{"compound": "interstitial Al atom in a-SiOₓ (x = 1.75)", "system": "net charge +2, Fermi energy at midgap, cell average over ground-state sites", "method": "PBEsol on r2SCAN geometries", "remark": "not checked against measurements; the glass is a bond-switching model", "dissolution energy relative to bulk Al [eV]": 4.14, "E_sol (ref. free Al atom) [eV]": 0.33}
{"compound": "low-density amorphous SiO2", "system": "one Cl2 molecule, lowest-energy site in one cell, centered 3.24 Å from the nearest atom of the pristine glass, shortest contact Cl–O 3.18 Å", "method": "PBE0-D3(BJ) on r2SCAN+rVV10 geometries", "remark": "not checked against measurements; the glass is a bond-switching model", "incorporation energy E_inc (free-gas reference, negative means bound) [eV]": -0.46}